{"compound": "L11 PtPd", "space_group": "R-3m", "method": "LDA", "N(E) within ~0.2 eV of EF [states/eV per atom]": 1.961, "average band velocity magnitude at EF [10⁵ m/s]": 3.292}
{"compound": "rhombohedral K₂Sn₂O₃", "space_group": "R-3m", "method": "LDA", "E_form [eV per atom]": -1.57}
{"compound": "ScSn3", "space_group": "P63/mmc", "system": "(0001) surface, 8.4 Å film", "method": "vdW-DF-cx", "remark": "doubtful: it includes the strain energy of another functional's geometry", "surface energy σ [J/m²]": 0.61}
{"compound": "D0a NbNi₃", "system": "(100) face, 6.3 Å thin film", "method": "r²SCAN+rVV10", "remark": "doubtful: it includes the strain energy of another functional's geometry", "surface energy σ [J/m²]": 2.63}
{"compound": "β-silicon nitride", "system": "O substitutional on N (site 1 of 2), 1 in every 16 substituted", "method": "r²SCAN", "energy of substitution [eV]": 1.50}
{"compound": "InGaPAs", "space_group": "P3m1", "system": "(11-20) face, 6.2 Å thin film", "method": "PBE+D3", "electron affinity [eV]": 4.31}
{"compound": "Bi₂Cl₅F", "space_group": "I4/mmm", "method": "PET-MAD-S 1.6 (machine-learned potential)", "E_form [eV per atom]": -1.29}
{"compound": "Li₂GaPTe", "space_group": "P4/mmm", "method": "LDA", "computed bandgap energy [eV]": 0.00}